Simulation summary

N on Si's site with added H near the interface of pseudomorphic Si0.75Ge0.25 on Si(001), 0.3 Å into the Si0.75Ge0.25 from interface 1 by DFT-r2SCAN (remark: one site in one model; the passivant doesn't stay bonded at the defect; not checked against measurements) => passivation reaction energy E<sub>r</sub> (products minus reactants) using H<sub>2</sub> molecules as the reference, with the Fermi level halfway between the Si<sub>0.75</sub>Ge<sub>0.25</sub> band edges -0.29 eV